{"formula": "BaPbHfSnO₆", "sg": "I4̄", "xc": "DFT-PBE", "remark": "doubtful: the cell and its end members may not have kept one structure", "ΔH_mix relative to BaPbHf₂O₆ (I4̄2m) and BaPbSn₂O₆ (I4̄2m) [meV per atom]": -17.07}
{"formula": "La₇Ni₃", "sg": "P6₃mc", "case": "Pd_Ni center, 8.33% Pd", "xc": "DFT-r2SCAN", "density of states within about 0.4 eV of the Fermi energy [states/eV per atom]": 1.030}